Calculated properties

| Crystal | Space group | System | Theory | Remark | Nearest-neighbor Ni-Te distance (charge state -1) [Å] | off-centre displacement of the Ni atom at charge -1 [Å] |
|---|---|---|---|---|---|---|
| rhombohedral antimony telluride | R$\bar{3}$m, no. 166 | nickel dopant on an antimony site (Ni$_\text{Sb}$) | DD-RSH-CAM | this charge state isn't settled | 2.82 | 0.19 |